| compound | space group | system | functional | remark | result |
|---|---|---|---|---|---|
| (Y, Nb) co-doped monoclinic HfO₂ (P21/c) with 12.5% Y and 12.5% Nb on the cation sites | - | stress-free, one quasi-random Hf24Y4Nb4O64 cell | r2SCAN+rVV10 | not checked against measurements | tr(ε_∞)/3 4.75 |
| Mo(110) surface carrying 1.2 adsorbed hydrogen atoms per nm², with no termination before adsorption | - | 0.84 nm² cell | r2SCAN+rVV10 | this method missed its lab check on level shifts | electron work function 4.67 eV; shift in work function (ΔΦ) caused by the surface modification 0.01 eV |
| gaseous arsenic trichloride (AsCl3) | - | Cl atom (bonded to As; one of 3 alike), isolated molecule | RPBE ΔSCF on r2SCAN+rVV10 geometries | its lab check passed, but lacked some of these elements | Cl 2p3/2 core ionization energy (vacuum-level reference, calibrated using one measured peak) 205.93 eV; E_B(Cl 2p3/2) − E_B(Cl 2p3/2, Cl bonded to H in HCl gas) -1.46 eV |
| tetragonal (P42/nmc) ZrO2 with Al on 6.25% of the cation sites and Ta on 6.25% of the cation sites | - | clamped to the polar phase's (001) plane at -2% biaxial strain, in its own lowest orientation, one quasi-random Zr28Al2Ta2O64 cell | r2SCAN+rVV10 | the tetragonal cell is distorted, and is tetragonal only on average | mass density 6.375 g/cm³; effective infrared-active mode frequency 249 cm⁻¹ |
| bilayer of α-In2Se3-type Ga2S3 (fourfold side down) on α-In2Se3-type Ga2S3 (fourfold side up) sliding from AcBbA BcCaB to AcBbA CaAbC stacking | - | sites lettered from the bottom, anions in capitals | rev-vdW-DF2 | not checked against measurements; sensitive to the choice of valence shells; a change to the β form may be easier than sliding | sliding energy barrier 14.10 meV per unit cell; sliding energy barrier per unit area 1.245 meV/Å^2 |
| Rh_Si in MoSi₂(112) (tetragonal phase, Si termination, depth 4.4 Å) | - | - | RPBE on rescaled rev-vdW-DF2 geometries | the same calculation in rev-vdW-DF2 missed its lab check on pure metals | substitution energy of Rh for Si relative to bulk Rh and bulk Si 2.29 eV |
| Cl in the Σ = 5 (310) symmetric tilt boundary of fcc Rh, tilt axis [001] | - | substituting for Rh, 1.09 solute atoms per nm² | LAK + Landauer transport | the same calculation in r2SCAN missed its lab check on pure metals' clean boundaries; the solute changed the boundary's structure; may not be converged | additional specific resistance due to the solute 0 fΩ m²; resistance-area product 0.503 fΩ m²; mean electron reflection probability 54.5 %; Landauer G/A 1.084 ×10¹⁵ S/m² |
| the reaction SiCl3I* → SiCl2I* + Cl* on Ni/Si-terminated NiSi(111) | - | - | optB88-vdW//rev-vdW-DF2 | not checked against measurements | ΔE of reaction with adsorbates at infinite separation -1.57 eV |
| amorphous Si₃N₄ film surface with NH₂ and NH site densities of 4.3 and 4.3 nm⁻², respectively | - | reaction N-H* + HfCl4 → N-HfCl3* + HCl at a full inhibitor layer of 1,2-ethanedithiol (bound by ethanedithiol + NH2* → C2H5S2* + NH3; 3.4 per nm²), 1.16 nm² cell | optB88-vdW//r2SCAN+rVV10 | not checked against measurements; its edge-sharing tetrahedra may be unusually reactive; one patch of a glass that a learned potential made; the reference layer relaxed to a lower form; the slab has a lower form | reaction energy from the separated reactants to the separated products 0.29 eV |
| Ti₅Si₃ | P6₃/mcm | interstitial O, under 1 bar each of H2O and H2, if no compound forms | DFT (r2SCAN) | not checked against measurements; beyond the dilute limit, so only a formal value | log₁₀ c_eq (dissolved O atoms per host atom, T = 100 °C) 43.3; log₁₀ c_eq (dissolved O atoms per host atom, T = 400 °C) 22.8; log₁₀ c_eq (dissolved O atoms per host atom, T = 800 °C) 13.4 |
| amorphous InGaZnO4 (cooled at 270 K/ps) | - | O atom (bonded to 1 Ga and 2 Zn at 1.89 to 1.96 Å), defect-free, quenched sample 6 | HSE06 on r2SCAN geometries | such values missed their lab check; a learned potential made the glass | ¹⁷O C_Q 5.52 MHz |
| one Hf atom on a perfect GaSe monolayer without a substrate | - | - | rev-vdW-DF2 on r2SCAN+rVV10 geometries | not checked against measurements; the highest hop lies on one face, not in the crossing; assumes that the spin changes freely; a lower state that displaces an atom of the sheet isn't counted | barrier to cross the sheet from its most stable binding site 2.83 eV |